{"formula": "tetragonal germanium arsenide", "case": "(100) face, 16.8 Å thick", "xc": "WC", "remark": "doubtful", "mean density of states in a window of roughly ±0.2 eV centred on E_F [states/eV per atom]": 0.383}
{"formula": "TaWO₄", "sg": "Cmmm", "xc": "DFT (PBEsol)", "mean density of states in a window of roughly ±0.2 eV centred on E_F [states/eV per atom]": 0.423}